formula & space group & functional & result \\
\hline
Ni₂FeAl & I4/mmm, No. 139 & DFT-r2SCAN & zz component of the Ni electric-field-gradient tensor in its principal axis system -0.91 ×10²¹ V/m²; quadrupole asymmetry parameter for nickel 0.00; Ni NQCC (absolute value) 3.56 MHz; position of the highest-frequency peak in the nickel NQR spectrum 1.78 MHz; zz component of the Fe electric-field-gradient tensor in its principal axis system -0.44 ×10²¹ V/m²; quadrupole asymmetry parameter for iron 0.00 \\
EuIr₂Ge₂ & I4/mmm, No. 139 & DFT-r2SCAN & nearest-neighbour bond length d(Ir–Ge) 2.46 Å; nearest-neighbour bond length d(Eu–Ge) 3.24 Å \\
Zr₂Rh₂In & P4/mbm, No. 127 & DFT-r2SCAN & zz component of the In electric-field-gradient tensor in its principal axis system 9.35 ×10²¹ V/m²; quadrupole asymmetry parameter for indium 0.00; In NQCC (absolute value) 175 MHz; position of the highest-frequency peak in the indium NQR spectrum 29.1 MHz \\
Li₂YbTaF₈ & I-4, No. 82 & DFT-r2SCAN & saturation magnetic polarisation J_s 0.085 T; P(E_F) 100 % \\